* LaZrAs$_2$ (space group R$\bar{3}$m): r²SCAN crystal density 6.483 g/cc, mean nearest-neighbor separation 2.844 Å, unit cell dimension a 4.067 Å, unit-cell edge length c 20.38 Å, ⟨d⟩ from the As site to its 3 NNs 2.785 Å
* TiNi$_2$Ga (space group P4/mmm): DFT-LDA lowest optical-branch frequency at the BZ center (negative for an imaginary mode) 147.9 1/cm
* NbW2 (space group Fd-3m): PET-OMAD-S (machine-learned potential) Voigt–Reuss–Hill shear modulus 87.91 GPa, E$_{VRH}$ 235.7 GPa, c$_{11}$ 345.2 GPa, c$_{12}$ 197.2 GPa, c$_{44}$ 98.60 GPa, Poisson's ratio (Hill) 0.341
* Hf$_4$Pd$_4$TlInSb$_2$ (space group I$\bar{4}$): PET-OMat-S+D3(BJ) (machine-learned potential) enthalpy of formation -0.59 eV atom⁻¹
* RbLiPbF$_6$ (space group P312), keeping the RbLiGeF$_6$ lattice: HSE calculated direct gap E$_g$,dir 5.908 eV
* YSeH (space group P$\bar{6}$m2): GGA-PBEsol volume per atom 16.0 Å^3/atom
* La$_3$RhIn$_3$Sn$_2$ (space group P$\bar{6}$2m): r²SCAN density of states N(E) averaged over approximately E$_F$ ± 0.2 eV 0.418 states/eV per atom
* Ca10N4SeS3 (space group P1): r²SCAN calculated direct gap E$_g$,dir 1.844 eV